DFT results

At the ωB97M-V/SMD//B3LYP-D4 level, the aqueous cleavage of the Ga-N bond of GaCl2(H2O)-NH2 (a cluster model of GaN) by acid hydrolysis with H3O⁺ (3 further explicit waters, etchant at 1 mol/L, hydrolysis) (remark: this method missed its lab check; the metal has fewer neighbors than in many solids, so may react far more easily than its film; the metal may hold too few waters; ωB97M-V's barriers on metals are below measured ones) shows a contribution of the gas-phase electronic energy to Δ‡G at T = 25 °C of -87.4 kJ/mol, a continuum solvation contribution to ΔG‡ at 25 °C of 85.4 kJ/mol, a ZPE part of the Gibbs barrier (25 °C) of 5.2 kJ/mol, a thermal enthalpy component of the free energy barrier at 25 °C of -0.8 kJ/mol and a −TΔ‡S (25 °C) of 54.9 kJ/mol.
According to ωB97M-V/SMD//B3LYP-D4, the aqueous cleavage of the Ta-O bond of TaO(OH)2-OTaO(OH)2 (a cluster model of Ta2O5) by acid hydrolysis with H3O⁺ (no further explicit waters, etchant at 1 mol/L, hydrolysis) (remark: this method missed its lab check; the metal has fewer neighbors than in many solids, so may react far more easily than its film; the metal may hold too few waters; with so few waters the separated reactants lie too high, so the etchant seems too reactive; ωB97M-V's barriers on metals are below measured ones; forms with a further bridge, which can be much lower, were left out) has a contribution of the gas-phase electronic energy to Δ‡G at T = 25 °C of 104.3 kJ/mol, a continuum solvation contribution to ΔG‡ at 25 °C of -42.3 kJ/mol, a ZPE part of the Gibbs barrier (25 °C) of -4.4 kJ/mol, a thermal enthalpy component of the free energy barrier at 25 °C of -2.4 kJ/mol and a −TΔ‡S (25 °C) of 4.1 kJ/mol.
At the ωB97M-V/SMD//B3LYP-D4 level, the breaking of the Si-N bond in a cluster model of SiCN, Si(OH)3-NHCH3, on reaction with OH⁻ in the aqueous phase (3 additional explicit water molecules, 1 M etchant, associative mechanism) (remark: this method missed its lab check; ωB97M-V's Si-N barriers are far below those from measured etch rates) shows a contribution of the gas-phase electronic energy to Δ‡G at T = 25 °C of 68.6 kJ/mol, a continuum solvation contribution to ΔG‡ at 25 °C of -11.3 kJ/mol, a ZPE part of the Gibbs barrier (25 °C) of -8.0 kJ/mol, a thermal enthalpy component of the free energy barrier at 25 °C of 1.1 kJ/mol and a −TΔ‡S (25 °C) of -3.1 kJ/mol.
According to ωB97M-V/SMD//B3LYP-D4, the aqueous-phase H2O2 oxidation of the Si-Si bond in a SiH2(OH)-Si(SiH3)(GeH3)2 cluster representing SiGe (1 M etchant, +3 explicit H2O, multi-step oxidation) (remark: this method missed its lab check) has a contribution of the gas-phase electronic energy to Δ‡G at T = 25 °C of -36.0 kJ/mol, a continuum solvation contribution to ΔG‡ at 25 °C of 66.6 kJ/mol, a ZPE part of the Gibbs barrier (25 °C) of 2.6 kJ/mol, a thermal enthalpy component of the free energy barrier at 25 °C of -1.7 kJ/mol and a −TΔ‡S (25 °C) of 58.1 kJ/mol.
According to ωB97M-V/SMD//B3LYP-D4, the aqueous cleavage of the Si-N bond of Si(NH2)2(OH)-NHSiH3 (a cluster model of silicon nitride) by HO2⁻ (keeping its O-O bond) (3 further explicit waters, etchant at 1 mol/L, associative path) (remark: this method missed its lab check; ωB97M-V's Si-N barriers are far below those from measured etch rates) has a contribution of the gas-phase electronic energy to Δ‡G at T = 25 °C of 20.4 kJ/mol, a continuum solvation contribution to ΔG‡ at 25 °C of -41.6 kJ/mol, a ZPE part of the Gibbs barrier (25 °C) of 14.1 kJ/mol, a thermal enthalpy component of the free energy barrier at 25 °C of -1.6 kJ/mol and a −TΔ‡S (25 °C) of 54.2 kJ/mol.
According to ωB97M-V/SMD//B3LYP-D4, the aqueous cleavage of the Si-Ge bond of SiH(GeH3)2-GeH3 (a cluster model of SiGe) by water (3 further explicit waters, in pure water, associative path) (remark: this method missed its lab check; ωB97M-V's barriers for Ge and SiGe are far above those from measured etch rates) has a contribution of the gas-phase electronic energy to Δ‡G at T = 25 °C of 136.0 kJ/mol, a continuum solvation contribution to ΔG‡ at 25 °C of -62.0 kJ/mol, a ZPE part of the Gibbs barrier (25 °C) of -0.4 kJ/mol, a thermal enthalpy component of the free energy barrier at 25 °C of -0.8 kJ/mol and a −TΔ‡S (25 °C) of 46.7 kJ/mol.
At the ωB97M-V/SMD//B3LYP-D4 level, Si-O bond breaking by HF(aq) in SiO2 modeled as a Si(OH)3-OSiH3 cluster (3 additional explicit water molecules, 1 M etchant, associative mechanism) (remark: this method missed its lab check) shows a contribution of the gas-phase electronic energy to Δ‡G at T = 25 °C of 32.0 kJ/mol, a continuum solvation contribution to ΔG‡ at 25 °C of -40.3 kJ/mol, a ZPE part of the Gibbs barrier (25 °C) of 10.4 kJ/mol, a thermal enthalpy component of the free energy barrier at 25 °C of -3.1 kJ/mol and a −TΔ‡S (25 °C) of 57.7 kJ/mol.
At the ωB97M-V/SMD//B3LYP-D4 level, the aqueous cleavage of the Si-N bond of Si(NH2)3-NHSiH3 (a cluster model of silicon nitride) by H2SO4 (3 further explicit waters, etchant at 1 mol/L, its parts already together, associative path) (remark: this method missed its lab check; probably overstates the barrier, as another protonated group would leave first; ωB97M-V's Si-N barriers are far below those from measured etch rates) shows a contribution of the gas-phase electronic energy to Δ‡G at T = 25 °C of 124.0 kJ/mol, a continuum solvation contribution to ΔG‡ at 25 °C of -72.6 kJ/mol, a ZPE part of the Gibbs barrier (25 °C) of 0.1 kJ/mol, a thermal enthalpy component of the free energy barrier at 25 °C of -3.9 kJ/mol and a −TΔ‡S (25 °C) of 7.4 kJ/mol.
According to ωB97M-V/SMD//B3LYP-D4, the splitting of the silicon–bromine bond of SiH(SiH3)2–Br (a cluster mimicking silicon etched with a halogen) by HF2⁻ in water (3 additional explicit water molecules, 1 M etchant, associative mechanism) (remark: this method missed its lab check) has a contribution of the gas-phase electronic energy to Δ‡G at T = 25 °C of 60.0 kJ/mol, a continuum solvation contribution to ΔG‡ at 25 °C of 25.2 kJ/mol, a ZPE part of the Gibbs barrier (25 °C) of -10.4 kJ/mol, a thermal enthalpy component of the free energy barrier at 25 °C of 3.7 kJ/mol and a −TΔ‡S (25 °C) of -9.4 kJ/mol.
According to ωB97M-V/SMD//B3LYP-D4, Si–C bond cleavage by HF in the low-k organosilicate cluster model SiF3-CH3 in aqueous solution (4 additional explicit water molecules, 1 M etchant, associative mechanism) (remark: this method missed its lab check) has a contribution of the gas-phase electronic energy to Δ‡G at T = 25 °C of 111.2 kJ/mol, a continuum solvation contribution to ΔG‡ at 25 °C of -25.0 kJ/mol, a ZPE part of the Gibbs barrier (25 °C) of 1.5 kJ/mol, a thermal enthalpy component of the free energy barrier at 25 °C of 0.4 kJ/mol and a −TΔ‡S (25 °C) of 52.4 kJ/mol.
At the ωB97M-V/SMD//B3LYP-D4 level, the aqueous Si(OH)2F-F + H2O reaction (Si-F cleavage) (associative mechanism, in pure water, 3 extra water molecules treated explicitly) (remark: this method missed its lab check) shows a contribution of the gas-phase electronic energy to Δ‡G at T = 25 °C of 44.6 kJ/mol, a continuum solvation contribution to ΔG‡ at 25 °C of -46.5 kJ/mol, a ZPE part of the Gibbs barrier (25 °C) of 3.5 kJ/mol, a thermal enthalpy component of the free energy barrier at 25 °C of -3.1 kJ/mol and a −TΔ‡S (25 °C) of 48.2 kJ/mol.
At the ωB97M-V/SMD//B3LYP-D4 level, the aqueous cleavage of the Si-O bond of SiF3-OSi(NH2)3 (a cluster model of silicon oxynitride) by water (3 further explicit waters, in pure water, associative path) (remark: this method missed its lab check; a lower path may exist) shows a contribution of the gas-phase electronic energy to Δ‡G at T = 25 °C of 57.3 kJ/mol, a continuum solvation contribution to ΔG‡ at 25 °C of 13.4 kJ/mol, a ZPE part of the Gibbs barrier (25 °C) of -16.4 kJ/mol, a thermal enthalpy component of the free energy barrier at 25 °C of -2.2 kJ/mol and a −TΔ‡S (25 °C) of 4.5 kJ/mol.
According to ωB97M-V/SMD//B3LYP-D4, the reaction of SiH3-NHSiH3 (H-rich nitride or polysilazane model cluster) with HF2⁻ in water to break the Si–N bond (3 additional explicit water molecules, 1 M etchant, associative mechanism) (remark: this method missed its lab check; ωB97M-V's Si-N barriers are far below those from measured etch rates) has a contribution of the gas-phase electronic energy to Δ‡G at T = 25 °C of -33.0 kJ/mol, a continuum solvation contribution to ΔG‡ at 25 °C of 29.2 kJ/mol, a ZPE part of the Gibbs barrier (25 °C) of 3.0 kJ/mol, a thermal enthalpy component of the free energy barrier at 25 °C of 3.0 kJ/mol and a −TΔ‡S (25 °C) of 42.5 kJ/mol.
According to ωB97M-V/SMD//B3LYP-D4, the aqueous cleavage of the Ge-O bond of Ge(OH)F2-OGe(OH)3 (a cluster model of GeO2) by OH⁻ (3 further explicit waters, etchant at 1 mol/L, associative path) (remark: this method missed its lab check) has a contribution of the gas-phase electronic energy to Δ‡G at T = 25 °C of 68.5 kJ/mol, a continuum solvation contribution to ΔG‡ at 25 °C of -5.1 kJ/mol, a ZPE part of the Gibbs barrier (25 °C) of -9.8 kJ/mol, a thermal enthalpy component of the free energy barrier at 25 °C of -4.4 kJ/mol and a −TΔ‡S (25 °C) of 10.3 kJ/mol.
At the ωB97M-V/SMD//B3LYP-D4 level, the aqueous cleavage of the Si-O bond of SiH2(OH)-OSiH3 (a cluster model of hydrogen silsesquioxane) by acid hydrolysis with H3O⁺ (3 additional explicit water molecules, 1 M etchant, associative mechanism) (remark: this method missed its lab check; probably too high, as the hydronium must stay beside the bond) shows a contribution of the gas-phase electronic energy to Δ‡G at T = 25 °C of -20.1 kJ/mol, a continuum solvation contribution to ΔG‡ at 25 °C of 33.8 kJ/mol, a ZPE part of the Gibbs barrier (25 °C) of 11.8 kJ/mol, a thermal enthalpy component of the free energy barrier at 25 °C of -2.5 kJ/mol and a −TΔ‡S (25 °C) of 56.4 kJ/mol.
At the ωB97M-V/SMD//B3LYP-D4 level, the HCl-assisted H2O2 oxidation of the Si-Si bond of the Si model cluster Si(SiH3)2(OH)-SiH3 in aqueous solution (stepwise oxidation by 1 molar preassociated etchant with 3 added explicit waters) (remark: this method missed its lab check) shows a contribution of the gas-phase electronic energy to Δ‡G at T = 25 °C of 73.7 kJ/mol, a continuum solvation contribution to ΔG‡ at 25 °C of -18.4 kJ/mol, a ZPE part of the Gibbs barrier (25 °C) of 2.2 kJ/mol, a thermal enthalpy component of the free energy barrier at 25 °C of -2.3 kJ/mol and a −TΔ‡S (25 °C) of 60.5 kJ/mol.
At the ωB97M-V/SMD//B3LYP-D4 level, HF2⁻-mediated Si–O bond scission in [Si(OH)3–OB(OH)3]⁻ (borosilicate glass cluster model) in water (3 additional explicit water molecules, 1 M etchant, associative mechanism) (remark: this method missed its lab check; continuum solvation is poor at so high a charge) shows a contribution of the gas-phase electronic energy to Δ‡G at T = 25 °C of 222.6 kJ/mol, a continuum solvation contribution to ΔG‡ at 25 °C of -227.2 kJ/mol, a ZPE part of the Gibbs barrier (25 °C) of 3.7 kJ/mol, a thermal enthalpy component of the free energy barrier at 25 °C of -2.3 kJ/mol and a −TΔ‡S (25 °C) of 59.6 kJ/mol.
According to ωB97M-V/SMD//B3LYP-D4, the aqueous cleavage of the Si-O bond of SiF3-OSi(CH3)3 (a cluster model of a silylated oxide or low-k film) by F⁻ (3 additional explicit water molecules, 1 M etchant, associative mechanism) (remark: this method missed its lab check) has a contribution of the gas-phase electronic energy to Δ‡G at T = 25 °C of 107.2 kJ/mol, a continuum solvation contribution to ΔG‡ at 25 °C of -62.6 kJ/mol, a ZPE part of the Gibbs barrier (25 °C) of -8.0 kJ/mol, a thermal enthalpy component of the free energy barrier at 25 °C of -8.8 kJ/mol and a −TΔ‡S (25 °C) of 19.6 kJ/mol.
At the ωB97M-V/SMD//B3LYP-D4 level, the Ge(OH)2F-OSiH3 + OH⁻ reaction (aqueous, Ge-O cleavage, SiGe oxide cluster model) (3 additional explicit water molecules, 1 M etchant, associative mechanism) (remark: this method missed its lab check) shows a contribution of the gas-phase electronic energy to Δ‡G at T = 25 °C of 61.0 kJ/mol, a continuum solvation contribution to ΔG‡ at 25 °C of -1.5 kJ/mol, a ZPE part of the Gibbs barrier (25 °C) of -6.9 kJ/mol, a thermal enthalpy component of the free energy barrier at 25 °C of -0.4 kJ/mol and a −TΔ‡S (25 °C) of 0.0 kJ/mol.
According to ωB97M-V/SMD//B3LYP-D4, aqueous-phase Si-C bond scission by acidic hydrolysis (H3O⁺) in the Si(OH)3-CH(SiH3)2 cluster model of SiC or SiCO (dissociative reaction path, 1 M etchant, 3 added explicit waters) (remark: this method missed its lab check; probably too high, as the hydronium must stay beside the bond) has a contribution of the gas-phase electronic energy to Δ‡G at T = 25 °C of 58.2 kJ/mol, a continuum solvation contribution to ΔG‡ at 25 °C of 52.8 kJ/mol, a ZPE part of the Gibbs barrier (25 °C) of 5.4 kJ/mol, a thermal enthalpy component of the free energy barrier at 25 °C of -6.0 kJ/mol and a −TΔ‡S (25 °C) of 67.7 kJ/mol.
According to ωB97M-V/SMD//B3LYP-D4, H3PO4-assisted hydrolysis of the Si–O bond in the SiO2 cluster model Si(OSiH3)2Cl-OSiH3 in aqueous solution (3 additional explicit water molecules, 1 M etchant, associative mechanism) (remark: this method missed its lab check) has a contribution of the gas-phase electronic energy to Δ‡G at T = 25 °C of -7.1 kJ/mol, a continuum solvation contribution to ΔG‡ at 25 °C of 16.9 kJ/mol, a ZPE part of the Gibbs barrier (25 °C) of 3.6 kJ/mol, a thermal enthalpy component of the free energy barrier at 25 °C of -6.0 kJ/mol and a −TΔ‡S (25 °C) of 75.2 kJ/mol.
According to ωB97M-V/SMD//B3LYP-D4, the aqueous oxidation of the Si-Ge bond of SiH2F-GeH3 (a cluster model of SiGe) by peracetic acid (3 further explicit waters, etchant at 1 mol/L, multistep oxidation) (remark: this method missed its lab check; ωB97M-V's barriers for Ge and SiGe are far above those from measured etch rates) has a contribution of the gas-phase electronic energy to Δ‡G at T = 25 °C of 62.2 kJ/mol, a continuum solvation contribution to ΔG‡ at 25 °C of -40.4 kJ/mol, a ZPE part of the Gibbs barrier (25 °C) of 0.1 kJ/mol, a thermal enthalpy component of the free energy barrier at 25 °C of -0.3 kJ/mol and a −TΔ‡S (25 °C) of 51.6 kJ/mol.
At the ωB97M-V/SMD//B3LYP-D4 level, the aqueous cleavage of the Si-N bond of SiCl(OH)2-NHSiH3 (a cluster model of nitride with leftover Cl) by HF (3 further explicit waters, etchant at 1 mol/L, associative path) (remark: this method missed its lab check; ωB97M-V's Si-N barriers are far below those from measured etch rates) shows a contribution of the gas-phase electronic energy to Δ‡G at T = 25 °C of 4.7 kJ/mol, a continuum solvation contribution to ΔG‡ at 25 °C of -21.5 kJ/mol, a ZPE part of the Gibbs barrier (25 °C) of 5.5 kJ/mol, a thermal enthalpy component of the free energy barrier at 25 °C of -1.9 kJ/mol and a −TΔ‡S (25 °C) of 56.0 kJ/mol.
According to ωB97M-V/SMD//B3LYP-D4, the splitting of the silicon model compound Si(OH)3-SiH3 at the Si-Si bond by the F⁻ anion in water (6 additional explicit water molecules, 1 M etchant, associative mechanism) (remark: this method missed its lab check) has a contribution of the gas-phase electronic energy to Δ‡G at T = 25 °C of -81.0 kJ/mol, a continuum solvation contribution to ΔG‡ at 25 °C of 68.4 kJ/mol, a ZPE part of the Gibbs barrier (25 °C) of 1.9 kJ/mol, a thermal enthalpy component of the free energy barrier at 25 °C of 2.3 kJ/mol and a −TΔ‡S (25 °C) of 47.8 kJ/mol.
According to ωB97M-V/SMD//B3LYP-D4, the aqueous oxidation of the Si-B bond of SiH2(OH)-BH3⁻ (a cluster model of boron-doped silicon) by HO2⁻ (3 extra explicit waters, c(etchant) = 1 mol/L, oxidation in one step) (remark: this method missed its lab check; continuum solvation is poor at so high a charge) has a contribution of the gas-phase electronic energy to Δ‡G at T = 25 °C of 271.4 kJ/mol, a continuum solvation contribution to ΔG‡ at 25 °C of -239.3 kJ/mol, a ZPE part of the Gibbs barrier (25 °C) of 6.6 kJ/mol, a thermal enthalpy component of the free energy barrier at 25 °C of -0.3 kJ/mol and a −TΔ‡S (25 °C) of 49.4 kJ/mol.
At the ωB97M-V/SMD//B3LYP-D4 level, In-P bond breaking by HBr(aq) in InP modeled as an InCl2(H2O)-PH2 cluster (3 additional explicit water molecules, 1 M preassociated etchant, incoming ligand binds to the metal first) (remark: this method missed its lab check; the metal has fewer neighbors than in many solids, so may react far more easily than its film; the metal may hold too few waters; ωB97M-V's barriers on metals are below measured ones) shows a contribution of the gas-phase electronic energy to Δ‡G at T = 25 °C of 33.2 kJ/mol, a continuum solvation contribution to ΔG‡ at 25 °C of 19.7 kJ/mol, a ZPE part of the Gibbs barrier (25 °C) of -9.2 kJ/mol, a thermal enthalpy component of the free energy barrier at 25 °C of -2.2 kJ/mol and a −TΔ‡S (25 °C) of 5.2 kJ/mol.
At the ωB97M-V/SMD//B3LYP-D4 level, Si–Cl bond cleavage by HF2⁻ in aqueous solution in the Si(OSiH3)(OH)2-Cl cluster model of SiO2 with residual Cl (3 additional explicit water molecules, 1 M etchant, associative mechanism) (remark: this method missed its lab check) shows a contribution of the gas-phase electronic energy to Δ‡G at T = 25 °C of -108.3 kJ/mol, a continuum solvation contribution to ΔG‡ at 25 °C of 67.8 kJ/mol, a ZPE part of the Gibbs barrier (25 °C) of 10.9 kJ/mol, a thermal enthalpy component of the free energy barrier at 25 °C of -0.5 kJ/mol and a −TΔ‡S (25 °C) of 55.6 kJ/mol.
At the ωB97M-V/SMD//B3LYP-D4 level, the breaking of the Ge-O bond in a cluster model of GeO2, Ge(OH)3-OGeH3, on reaction with HF2⁻ in the aqueous phase (3 additional explicit water molecules, 1 M etchant, associative mechanism) (remark: this method missed its lab check) shows a contribution of the gas-phase electronic energy to Δ‡G at T = 25 °C of -101.7 kJ/mol, a continuum solvation contribution to ΔG‡ at 25 °C of 62.5 kJ/mol, a ZPE part of the Gibbs barrier (25 °C) of 13.9 kJ/mol, a thermal enthalpy component of the free energy barrier at 25 °C of -4.0 kJ/mol and a −TΔ‡S (25 °C) of 65.8 kJ/mol.
According to ωB97M-V/SMD//B3LYP-D4, the aqueous cleavage of the Si-O bond of SiF2-O in the ring SiF2O(SiH2O)2 (a cluster model of strained SiO2) by HF (3 further explicit waters, etchant at 1 mol/L, associative path) (remark: this method missed its lab check) has a contribution of the gas-phase electronic energy to Δ‡G at T = 25 °C of 11.3 kJ/mol, a continuum solvation contribution to ΔG‡ at 25 °C of -25.0 kJ/mol, a ZPE part of the Gibbs barrier (25 °C) of 2.8 kJ/mol, a thermal enthalpy component of the free energy barrier at 25 °C of 0.0 kJ/mol and a −TΔ‡S (25 °C) of 51.8 kJ/mol.
At the ωB97M-V/SMD//B3LYP-D4 level, the aqueous cleavage of the Si-O bond of SiF2-O in the ring SiF2O(SiH2O)4 (a cluster model of SiO2) by water (associative mechanism, in pure water, 3 extra water molecules treated explicitly) (remark: this method missed its lab check) shows a contribution of the gas-phase electronic energy to Δ‡G at T = 25 °C of -1.2 kJ/mol, a continuum solvation contribution to ΔG‡ at 25 °C of -17.6 kJ/mol, a ZPE part of the Gibbs barrier (25 °C) of 8.9 kJ/mol, a thermal enthalpy component of the free energy barrier at 25 °C of -2.8 kJ/mol and a −TΔ‡S (25 °C) of 53.8 kJ/mol.
According to ωB97M-V/SMD//B3LYP-D4, Si–H bond cleavage in the silicon cluster model SiH(SiH3)2-H by OH⁻ in aqueous solution (3 additional explicit water molecules, 1 M etchant, associative mechanism) (remark: this method missed its lab check) has a contribution of the gas-phase electronic energy to Δ‡G at T = 25 °C of -50.0 kJ/mol, a continuum solvation contribution to ΔG‡ at 25 °C of 56.9 kJ/mol, a ZPE part of the Gibbs barrier (25 °C) of 5.5 kJ/mol, a thermal enthalpy component of the free energy barrier at 25 °C of -2.5 kJ/mol and a −TΔ‡S (25 °C) of 55.8 kJ/mol.
According to ωB97M-V/SMD//B3LYP-D4, the aqueous cleavage of the Si-N bond of Si(NH2)2F-NHSiH3 (a cluster model of silicon nitride) by acid hydrolysis with H3O⁺ (3 further explicit waters, etchant at 1 mol/L, associative path) (remark: this method missed its lab check; probably overstates the barrier, as another protonated group would leave first; ωB97M-V's Si-N barriers are far below those from measured etch rates) has a contribution of the gas-phase electronic energy to Δ‡G at T = 25 °C of 40.3 kJ/mol, a continuum solvation contribution to ΔG‡ at 25 °C of -4.6 kJ/mol, a ZPE part of the Gibbs barrier (25 °C) of -8.9 kJ/mol, a thermal enthalpy component of the free energy barrier at 25 °C of -6.4 kJ/mol and a −TΔ‡S (25 °C) of 13.8 kJ/mol.